First-principles data

| Crystal | Space group | Case | Functional | Remark | Result | measured |
|---|---|---|---|---|---|---|
| B2 IrAl | Pm$\bar{3}$m | at 6 GPa | DFT-r2SCAN | - | electron-phonon coupling constant λ 0.093; mean free path l$_e$ of conduction electrons at 300 K 133.8 nm | - |
| Nb-Ag compound Nb$_3$Ag | Cmmm | - | DFT-PBEsol | - | electron-phonon coupling constant λ 0.470; mean free path l$_e$ of conduction electrons at 300 K 6.492 nm | - |
| tungsten tantalum carbide WTaC$_2$ | Imm2 | on the lattice of WMoC2 | DFT-PBEsol | - | electron-phonon coupling constant λ 0.580; mean free path l$_e$ of conduction electrons at 300 K 4.303 nm | - |
| Pt | - | at 1.5 GPa | DFT-PBEsol | - | electron-phonon coupling constant λ 0.537; mean free path l$_e$ of conduction electrons at 300 K 5.956 nm | Pt (Fm-3m) at ambient pressure: electron–phonon coupling constant 0.6 (empirical, from tunnelling, Tc and specific heat) |
| lanthanum boride LaB$_6$ | Pm$\bar{3}$m | at 5 GPa | DFT-r2SCAN | - | electron-phonon coupling constant λ 0.211; mean free path l$_e$ of conduction electrons at 300 K 27.00 nm | LaB6 (Pm-3m) at ambient pressure: electron–phonon coupling constant 0.33 (by McMillan's formula, from superconducting transition temperature) |
| B2 YZn | - | - | DFT-PBEsol | - | electron-phonon coupling constant λ 0.778; mean free path l$_e$ of conduction electrons at 300 K 1.969 nm | - |
| rock salt ZrN | - | at 10 GPa | DFT-PBEsol | - | electron-phonon coupling constant λ 0.645; mean free path l$_e$ of conduction electrons at 300 K 6.920 nm | ZrN (Fm-3m) at ambient pressure: electron–phonon coupling constant 0.67 |
| fcc Ca | Fm$\bar{3}$m | -3% biaxial strain in the (001) plane | DFT-PBEsol | doubtful | electron-phonon coupling constant λ 0.156 | - |
| Pd | - | - | DFT-r2SCAN | - | electron-phonon coupling constant λ 0.390; mean free path l$_e$ of conduction electrons at 300 K 7.881 nm | - |
| AuCu3-type Pt$_3$Lu | - | - | DFT-r2SCAN | - | electron-phonon coupling constant λ 0.328; mean free path l$_e$ of conduction electrons at 300 K 9.999 nm | - |
| TaMo | Pm-3m | - | DFT-PBEsol | - | electron-phonon coupling constant λ 0.256; mean free path l$_e$ of conduction electrons at 300 K 16.96 nm | - |
| NiB | Cmcm | -1.2% biaxial strain in the (100) plane | DFT-PBEsol | - | electron-phonon coupling constant λ 0.196; mean free path l$_e$ of conduction electrons at 300 K 13.11 nm | - |